Computed values

* ZnIn2Se3 [R3m, rhombohedral]: HSE06 computed band gap 1.2 eV
* Rb4Ag3O2 [P321], wavelength: 633, thickness: 10: r2SCAN+rVV10, for the best-conducting or the mean polarisation energy of the lowest plasmon for the best-conducting or the mean polarisation 2.67 eV
* C12H13BNF [P1]: r2SCAN+D4 volume 10 Å³ per atom
* La2Pd11Ga3Th4O10 [I4/mmm, tetragonal]: r2SCAN, with independent particles film's extinction coefficient k at 193 nm 1.11, film's refractive index n at 193 nm 2.19
* Pb2Si3O6(TeO3)2(100) [P213, cubic]: r²SCAN surface energy 0.9 J/m²
* Hf5Mo3O [P4/mmm, tetragonal]: PBEsol shear modulus 50 GPa, Young's modulus 137 GPa
* GdLu3O6 [R3]: HSE06 formation energy -3.6 eV per atom
* LaSeS(012) [P21/c, monoclinic]: r²SCAN work function 3.9 eV
* LaIr2BeSi [I4mm]: r²SCAN magnetic moment 0.0 μB per atom
* MgAl14O18(NO3)2(OH)6 [P-1, triclinic], element: N, hole: whole: r2SCAN, with a whole hole first inflection of the N K edge with a whole hole 404.4 eV, first peak of the N K edge with a whole hole 404.8 eV, cross-section at the first peak of the N K edge with a whole hole 5.875 Mb, tallest peak of the N K edge with a whole hole 404.8 eV
* high-pressure cubic PdF2, temperature: 300: Boltzmann equation in r2SCAN mean width of the phonons, as a share of their frequency, in r2SCAN at 300 K 1.2 %
* Cs2Cd5SnSe8 [C2/c, monoclinic]: r²SCAN magnetic moment 0.0 μB per atom